First-principles data

PBEsol run on silicon-III, (110) surface plane, 9.3 Å film, hydrogen-capped finished: E_surf with the bulk solid and H2 molecules as reference states = 0.168 J m⁻²
r²SCAN run on SnSi2Ge3 (space group Pmn21), (100) surface, 8.1 Å film, hydrogen-capped finished: E_surf with the bulk solid and H2 molecules as reference states = 0.232 J m⁻²
r²SCAN run on 3C-SiC (space group F-43m), (110) surface, 7.7 Å film, hydrogen-capped (remark: doubtful: it includes the strain energy of another functional's geometry) finished: E_surf with the bulk solid and H2 molecules as reference states = -0.031 J m⁻²
PBE run on zinc blende SiGe, (110) surface plane, 3.9 Å film, hydrogen-capped (remark: doubtful: it includes the strain energy of another functional's geometry) finished: E_surf with the bulk solid and H2 molecules as reference states = 0.116 J m⁻²
PBE run on 4H-germanium, (0001) surface plane, 6.6 Å film, hydrogen-capped (remark: doubtful: it includes the strain energy of another functional's geometry) finished: E_surf with the bulk solid and H2 molecules as reference states = 0.273 J m⁻²
PBEsol run on zinc blende SnGe, (110) surface plane, 4.3 Å film, hydrogen-capped finished: E_surf with the bulk solid and H2 molecules as reference states = 0.381 J m⁻²
r²SCAN run on cubic carbon (C) (space group Fd-3m), (111) surface plane, 4.1 Å film, hydrogen-capped (remark: doubtful: it includes the strain energy of another functional's geometry) finished: E_surf with the bulk solid and H2 molecules as reference states = -0.935 J m⁻²